DFT results

formula, symmetry, theory, V/N [Å³/atom]
Cu₂MgGeSe₄, I4̄, r²SCAN, 22.6